Compound & Case & Theory & Remark & Result \\
\hline
an isolated pair of neutral Ar and La atoms & lowest electronic state found, relative to the separate atoms & scalar-relativistic CCSD(T) & not checked against measurements & interatomic potential at 2.8 Å 0.377 eV; interatomic potential at 3 Å 0.223 eV; interatomic potential at 3.25 Å 0.138 eV; interatomic potential at 3.5 Å 0.094 eV \\
single gas-phase pair of neutral Ca and Os atoms & lowest-energy state found, with respect to the isolated atoms & scalar-relativistic CCSD(T) & not checked against measurements; lacks spin-orbit coupling, which matters here & interatomic potential at 1 Å 138.8 eV; interatomic potential at 1.1 Å 86.35 eV; interatomic potential at 1.2 Å 53.89 eV; interatomic potential at 1.3 Å 33.28 eV; interatomic potential at 1.4 Å 20.16 eV; interatomic potential at 1.5 Å 11.99 eV \\
single gas-phase pair of neutral Zn and Xe atoms & lowest-energy state found, with respect to the isolated atoms & scalar-relativistic PBE0 & not checked against measurements & interatomic potential at 3.5 Å 0.064 eV; interatomic potential at 3.75 Å 0.023 eV \\
single gas-phase pair of neutral Zr and Nb atoms & lowest-energy state found, with respect to the isolated atoms & scalar-relativistic CCSD(T) & not checked against measurements & interatomic potential at 0.5 Å 2427.1 eV; interatomic potential at 0.6 Å 1343.7 eV; interatomic potential at 0.7 Å 807.0 eV; interatomic potential at 0.8 Å 500.3 eV; interatomic potential at 0.9 Å 309.7 eV; interatomic potential at 1 Å 191.7 eV \\
single gas-phase pair of neutral Ti and Sn atoms & lowest-energy state found, with respect to the isolated atoms & scalar-relativistic Hartree-Fock & not checked against measurements & interatomic potential at 2 Å 4.227 eV; interatomic potential at 2.2 Å 1.488 eV; interatomic potential at 2.4 Å 0.093 eV \\
single gas-phase pair of neutral Cr and Rh atoms & lowest-energy state found, with respect to the isolated atoms & scalar-relativistic Hartree-Fock & not checked against measurements & interatomic potential at 2 Å 2.348 eV \\
single gas-phase pair of neutral K and Pb atoms & lowest-energy state found, with respect to the isolated atoms & scalar-relativistic ωB97M-V & not checked against measurements; lacks spin-orbit coupling, which matters here & interatomic potential at 1 Å 190.1 eV; interatomic potential at 1.1 Å 128.8 eV; interatomic potential at 1.2 Å 88.71 eV; interatomic potential at 1.3 Å 61.64 eV; interatomic potential at 1.4 Å 43.06 eV; interatomic potential at 1.5 Å 30.19 eV \\
single gas-phase pair of neutral Ni and Rh atoms & lowest-energy state found, with respect to the isolated atoms & scalar-relativistic CCSD(T) & not checked against measurements & interatomic potential at 1.3 Å 25.38 eV; interatomic potential at 1.4 Å 14.61 eV; interatomic potential at 1.5 Å 7.892 eV; interatomic potential at 1.6 Å 3.502 eV; interatomic potential at 2 Å -1.562 eV \\
an isolated pair of neutral Ne and P atoms & lowest electronic state found, relative to the separate atoms & scalar-relativistic PBE0 & not checked against measurements & interatomic potential at 2.4 Å 0.427 eV; interatomic potential at 2.6 Å 0.216 eV; interatomic potential at 2.8 Å 0.105 eV; interatomic potential at 3 Å 0.049 eV \\
an isolated pair of neutral K and Ru atoms & lowest electronic state found, relative to the separate atoms & scalar-relativistic LDA & not checked against measurements & interatomic potential at 0.25 Å 8823.5 eV; interatomic potential at 0.3 Å 5859.5 eV; interatomic potential at 0.35 Å 4028.9 eV; interatomic potential at 0.4 Å 2792.3 eV; interatomic potential at 0.45 Å 2001.9 eV; interatomic potential at 0.5 Å 1475.1 eV \\
single gas-phase pair of neutral Mn and Mo atoms & lowest-energy state found, with respect to the isolated atoms & scalar-relativistic LDA & not checked against measurements & interatomic potential at 2 Å -2.723 eV; interatomic potential at 2.2 Å -2.344 eV \\
an isolated pair of neutral Ag and Ta atoms & lowest electronic state found, relative to the separate atoms & scalar-relativistic PBE0 & not checked against measurements & interatomic potential at 0.9 Å 398.2 eV; interatomic potential at 1 Å 242.9 eV \\
single gas-phase pair of neutral Ga and Ba atoms & lowest-energy state found, with respect to the isolated atoms & scalar-relativistic MP2 & not checked against measurements & interatomic potential at 2.6 Å -0.012 eV \\
single gas-phase pair of neutral Mg and Sr atoms & lowest-energy state found, with respect to the isolated atoms & scalar-relativistic MP2 & not checked against measurements & interatomic potential at 0.25 Å 5413.0 eV; interatomic potential at 0.3 Å 3533.4 eV; interatomic potential at 0.35 Å 2412.2 eV; interatomic potential at 0.4 Å 1719.5 eV; interatomic potential at 0.45 Å 1271.0 eV; interatomic potential at 0.5 Å 959.5 eV \\
single gas-phase pair of neutral K and Sr atoms & lowest-energy state found, with respect to the isolated atoms & scalar-relativistic CCSD(T) & not checked against measurements & interatomic potential at 0.9 Å 215.5 eV; interatomic potential at 1 Å 145.2 eV; interatomic potential at 1.1 Å 101.5 eV; interatomic potential at 1.2 Å 72.79 eV; interatomic potential at 1.3 Å 51.86 eV; interatomic potential at 1.4 Å 37.80 eV \\
single gas-phase pair of neutral Sc and Mn atoms & lowest-energy state found, with respect to the isolated atoms & scalar-relativistic MP2 & not checked against measurements; less sure, as one determinant describes the pair poorly; far from CCSD(T), as second order isn't enough & interatomic potential at 1.4 Å -0.234 eV; interatomic potential at 1.5 Å -1.260 eV; interatomic potential at 1.6 Å -0.879 eV; interatomic potential at 1.8 Å -1.166 eV \\
single gas-phase pair of neutral Ne and Cr atoms & lowest-energy state found, with respect to the isolated atoms & scalar-relativistic CCSD(T) & not checked against measurements & interatomic potential at 2.6 Å 0.155 eV; interatomic potential at 2.8 Å 0.092 eV \\
single gas-phase pair of neutral Ne and Ta atoms & lowest-energy state found, with respect to the isolated atoms & scalar-relativistic PBE0 & not checked against measurements & interatomic potential at 0.25 Å 6976.7 eV; interatomic potential at 0.3 Å 4489.0 eV; interatomic potential at 0.35 Å 2974.2 eV; interatomic potential at 0.4 Å 2048.7 eV; interatomic potential at 0.45 Å 1458.0 eV; interatomic potential at 0.5 Å 1060.0 eV \\
single gas-phase pair of neutral Na and Ir atoms & lowest-energy state found, with respect to the isolated atoms & scalar-relativistic MP2 & not checked against measurements; lacks spin-orbit coupling, which matters here & interatomic potential at 0.9 Å 155.7 eV; interatomic potential at 1 Å 97.88 eV; interatomic potential at 1.1 Å 61.17 eV; interatomic potential at 1.2 Å 38.09 eV; interatomic potential at 1.3 Å 23.81 eV; interatomic potential at 1.4 Å 15.07 eV \\
single gas-phase pair of neutral Be and Mo atoms & lowest-energy state found, with respect to the isolated atoms & scalar-relativistic MP2 & not checked against measurements & interatomic potential at 0.8 Å 83.69 eV; interatomic potential at 0.9 Å 51.53 eV; interatomic potential at 1 Å 31.95 eV; interatomic potential at 1.1 Å 20.30 eV; interatomic potential at 1.2 Å 13.46 eV; interatomic potential at 1.3 Å 9.385 eV \\
single gas-phase pair of neutral K and Ni atoms & lowest-energy state found, with respect to the isolated atoms & scalar-relativistic CCSD(T) & not checked against measurements & interatomic potential at 1.1 Å 40.40 eV; interatomic potential at 1.2 Å 25.09 eV; interatomic potential at 1.3 Å 15.28 eV; interatomic potential at 1.4 Å 9.137 eV; interatomic potential at 1.5 Å 5.551 eV; interatomic potential at 2 Å 0.283 eV \\
single gas-phase pair of neutral N and Fe atoms & lowest-energy state found, with respect to the isolated atoms & scalar-relativistic ωB97M-V & not checked against measurements & interatomic potential at 0.4 Å 747.7 eV; interatomic potential at 0.45 Å 538.9 eV; interatomic potential at 0.5 Å 386.7 eV; interatomic potential at 0.6 Å 195.7 eV; interatomic potential at 0.7 Å 101.1 eV; interatomic potential at 0.8 Å 53.54 eV \\
an isolated pair of neutral Be and Sn atoms & lowest electronic state found, relative to the separate atoms & scalar-relativistic LDA & not checked against measurements & interatomic potential at 0.4 Å 808.3 eV; interatomic potential at 0.45 Å 597.2 eV; interatomic potential at 0.5 Å 454.2 eV; interatomic potential at 0.6 Å 271.1 eV; interatomic potential at 0.7 Å 162.6 eV; interatomic potential at 0.8 Å 99.72 eV \\
single gas-phase pair of neutral Re and Pb atoms & lowest-energy state found, with respect to the isolated atoms & scalar-relativistic LDA & not checked against measurements & interatomic potential at 0.45 Å 8042.3 eV; interatomic potential at 0.5 Å 5576.7 eV; interatomic potential at 0.6 Å 2883.6 eV; interatomic potential at 0.7 Å 1607.2 eV; interatomic potential at 0.8 Å 935.7 eV; interatomic potential at 0.9 Å 564.1 eV \\
single gas-phase pair of neutral P and Fe atoms & lowest-energy state found, with respect to the isolated atoms & scalar-relativistic r2SCAN & not checked against measurements & interatomic potential at 0.5 Å 783.2 eV; interatomic potential at 0.6 Å 454.1 eV; interatomic potential at 0.7 Å 271.1 eV; interatomic potential at 0.8 Å 157.5 eV; interatomic potential at 0.9 Å 92.02 eV; interatomic potential at 1 Å 55.23 eV \\
single gas-phase pair of neutral Zr and Sn atoms & lowest-energy state found, with respect to the isolated atoms & scalar-relativistic LDA & not checked against measurements & interatomic potential at 1.3 Å 67.77 eV; interatomic potential at 1.4 Å 45.15 eV; interatomic potential at 1.5 Å 29.61 eV; interatomic potential at 1.6 Å 18.94 eV; interatomic potential at 1.8 Å 6.809 eV; interatomic potential at 2 Å 0.728 eV \\
single gas-phase pair of neutral Sc and Ir atoms & lowest-energy state found, with respect to the isolated atoms & scalar-relativistic r2SCAN & not checked against measurements; lacks spin-orbit coupling, which matters here & interatomic potential at 1 Å 133.1 eV; interatomic potential at 1.1 Å 78.97 eV; interatomic potential at 1.2 Å 45.61 eV; interatomic potential at 1.3 Å 24.77 eV; interatomic potential at 1.4 Å 11.85 eV; interatomic potential at 1.5 Å 3.968 eV \\
single gas-phase pair of neutral Na and Sc atoms & lowest-energy state found, with respect to the isolated atoms & scalar-relativistic PBE0 & not checked against measurements & interatomic potential at 0.9 Å 86.28 eV; interatomic potential at 1 Å 60.08 eV; interatomic potential at 1.1 Å 41.33 eV; interatomic potential at 1.2 Å 28.27 eV; interatomic potential at 1.3 Å 19.37 eV; interatomic potential at 1.4 Å 13.31 eV \\
an isolated pair of neutral Al and Cr atoms & lowest electronic state found, relative to the separate atoms & scalar-relativistic MP2 & not checked against measurements; less sure, as one determinant describes the pair poorly & interatomic potential at 0.9 Å 103.4 eV; interatomic potential at 1.2 Å 26.39 eV; interatomic potential at 1.3 Å 18.58 eV; interatomic potential at 1.4 Å 11.31 eV \\
single gas-phase pair of neutral As and Tc atoms & lowest-energy state found, with respect to the isolated atoms & scalar-relativistic CCSD(T) & not checked against measurements & interatomic potential at 1.8 Å 0.769 eV; interatomic potential at 2 Å -1.692 eV; interatomic potential at 2.2 Å -2.137 eV \\
single gas-phase pair of neutral B and O atoms & lowest-energy state found, with respect to the isolated atoms & scalar-relativistic LDA & not checked against measurements & interatomic potential at 0.05 Å 8367.5 eV; interatomic potential at 0.07 Å 5369.4 eV; interatomic potential at 0.1 Å 3238.2 eV; interatomic potential at 0.125 Å 2293.7 eV; interatomic potential at 0.15 Å 1690.5 eV; interatomic potential at 0.2 Å 990.8 eV \\
an isolated pair of neutral Ca and Ir atoms & lowest electronic state found, relative to the separate atoms & scalar-relativistic MP2 & not checked against measurements; lacks spin-orbit coupling, which matters here; far from CCSD(T), as second order isn't enough & interatomic potential at 1.5 Å 8.717 eV; interatomic potential at 1.6 Å 3.677 eV \\